First-principles data

Ti3Se3S2Te [Cm] by r²SCAN+D3(BJ) -> density of states within about 0.4 eV of the Fermi energy 0.331 states/eV per atom, mixing energy relative to Ti3S5Te and Ti3Se5Te in the P31m structure -5.315 meV per atom
TiCr2S6 [C2/m] by rVV10 -> density of states within about 0.4 eV of the Fermi energy 0.532 states/eV per atom, degree of spin polarisation around EF 68.87 %, maximum spin magnetic moment on a single atom 2.265 μB